DFT results

When AgBiGeTe3 (P2_1/m, no. 11) is calculated with r²SCAN+rVV10, the band centre from the Fermi level (filled shells, Te 5p) is -2.72 eV. When La4BiAs3 (Pmmm, no. 47) is calculated with r²SCAN+rVV10, the band centre from the Fermi level (filled shells, Bi 6p) is -1.52 eV, the electrons per atom (filled shells, As 4s) is 1.6, the band centre from the Fermi level (filled shells, As 4s) is -9.64 eV, the electrons per atom (filled shells, As 4p) is 3.9 and the band centre from the Fermi level (filled shells, As 4p) is -1.69 eV. When CuInCrTe3 (P21/m) is calculated with r²SCAN+rVV10, the band centre from the Fermi level (filled shells, Cr 3d) is -2.19 eV, the electrons per atom (filled shells, Te 5s) is 1.8, the band centre from the Fermi level (filled shells, Te 5s) is -11.40 eV, the electrons per atom (filled shells, Te 5p) is 4.4 and the band centre from the Fermi level (filled shells, Te 5p) is -2.96 eV. We ran DFT-r2SCAN on Ag5AsS5 (C2/m) and found that its band centre from the Fermi level (filled shells, S 3p) is -3.55 eV. When RbAgHfTeSeS (P21/m) is calculated with r²SCAN+rVV10, the band centre from the Fermi level (filled shells, Te 5s) is -11.64 eV, the electrons per atom (filled shells, Te 5p) is 4.7, the band centre from the Fermi level (filled shells, Te 5p) is -2.95 eV, the electrons per atom (filled shells, Se 4p) is 4.8, the band centre from the Fermi level (filled shells, Se 4p) is -3.66 eV and the electrons per atom (filled shells, S 3p) is 4.7. We ran DFT-r2SCAN on LaScCu2As4 (P4mm, no. 99) and found that its band centre from the Fermi level (filled shells, Cu 3d) is -3.03 eV, its electrons per atom (filled shells, As 4s) is 1.6, its band centre from the Fermi level (filled shells, As 4s) is -10.95 eV, its electrons per atom (filled shells, As 4p) is 3.7 and its band centre from the Fermi level (filled shells, As 4p) is -3.22 eV. We ran DFT-r2SCAN on BaPdScS3 (Cmcm) and found that its band centre from the Fermi level (filled shells, S 3p) is -3.10 eV. We ran DFT-r2SCAN on Y4C2SbS (P-6m2, no. 187) and found that its band centre from the Fermi level (filled shells, Sb 5p) is -2.45 eV, its electrons per atom (filled shells, S 3p) is 4.8 and its band centre from the Fermi level (filled shells, S 3p) is -3.99 eV. We ran r²SCAN+rVV10 on Ag2GaGeSe4 (I-4, no. 82) and found that its band centre from the Fermi level (filled shells, Ge 4s) is -8.54 eV, its electrons per atom (filled shells, Ge 4p) is 2.0, its electrons per atom (filled shells, Se 4p) is 4.6 and its band centre from the Fermi level (filled shells, Se 4p) is -3.93 eV. When HgIn4As4Se (R3m, no. 160) is calculated with r²SCAN+rVV10, the band centre from the Fermi level (filled shells, As 4s) is -10.70 eV, the electrons per atom (filled shells, As 4p) is 3.8, the band centre from the Fermi level (filled shells, As 4p) is -2.61 eV, the electrons per atom (filled shells, Se 4p) is 4.9 and the band centre from the Fermi level (filled shells, Se 4p) is -2.69 eV. We ran r²SCAN+rVV10 on La4SbAsSe2 (P2/m, no. 10) and found that its band centre from the Fermi level (filled shells, Sb 5p) is -2.38 eV, its electrons per atom (filled shells, As 4s) is 1.5, its band centre from the Fermi level (filled shells, As 4s) is -10.55 eV, its electrons per atom (filled shells, As 4p) is 3.8, its band centre from the Fermi level (filled shells, As 4p) is -2.56 eV and its electrons per atom (filled shells, Se 4p) is 4.5. When PdIn5S8 (F-43m, no. 216) is calculated with DFT-r2SCAN, the band centre from the Fermi level (filled shells, S 3p) is -3.47 eV. We ran DFT-r2SCAN on PbTaSe2 (P-6m2, no. 187) and found that its band centre from the Fermi level (filled shells, Se 4p) is -3.64 eV. When K3LiU2S6 (C2/m) is calculated with r²SCAN+rVV10, the band centre from the Fermi level (filled shells, S 3p) is -3.12 eV. We ran r²SCAN+rVV10 on Cm2SiI2 (P-3m1, no. 164) and found that its band centre from the Fermi level (filled shells, I 5p) is -3.44 eV. We ran DFT-r2SCAN on ScHfPTe (R3m) and found that its band centre from the Fermi level (filled shells, Te 5s) is -12.55 eV, its electrons per atom (filled shells, Te 5p) is 4.5 and its band centre from the Fermi level (filled shells, Te 5p) is -4.17 eV. When Y4BiAsTe2 (P2/m, no. 10) is calculated with r²SCAN+rVV10, the band centre from the Fermi level (filled shells, As 4s) is -11.41 eV, the electrons per atom (filled shells, As 4p) is 4.0, the band centre from the Fermi level (filled shells, As 4p) is -3.37 eV, the electrons per atom (filled shells, Te 5s) is 1.6, the band centre from the Fermi level (filled shells, Te 5s) is -12.60 eV and the electrons per atom (filled shells, Te 5p) is 4.6. When SrIn3Bi3 (P21/m) is calculated with r²SCAN+rVV10, the band centre from the Fermi level (filled shells, Bi 6p) is -2.69 eV. We ran DFT-r2SCAN on CsCuScS3 (Cmcm, no. 63) and found that its band centre from the Fermi level (filled shells, S 3p) is -2.39 eV. We ran r²SCAN+rVV10 on BaSnAs2 (I4/mcm, no. 140) and found that its band centre from the Fermi level (filled shells, As 4s) is -10.26 eV, its electrons per atom (filled shells, As 4p) is 4.1 and its band centre from the Fermi level (filled shells, As 4p) is -2.24 eV. When TmPdAs (Pnma, no. 62) is calculated with DFT-r2SCAN, the band centre from the Fermi level (filled shells, As 4p) is -4.11 eV. We ran r²SCAN+rVV10 on Ca2SnSb4 (P-4m2, no. 115) and found that its band centre from the Fermi level (filled shells, Sb 5p) is -2.48 eV. When La2Ni3P4 (P-4m2) is calculated with DFT-r2SCAN, the band centre from the Fermi level (filled shells, P 3p) is -4.10 eV. When In4GeSb2Po (I-42m, no. 121) is calculated with r²SCAN+rVV10, the band centre from the Fermi level (filled shells, Ge 4p) is -2.42 eV, the electrons per atom (filled shells, Sb 5s) is 1.5, the band centre from the Fermi level (filled shells, Sb 5s) is -9.34 eV, the electrons per atom (filled shells, Sb 5p) is 3.5, the band centre from the Fermi level (filled shells, Sb 5p) is -2.51 eV and the electrons per atom (filled shells, Po 6p) is 4.2.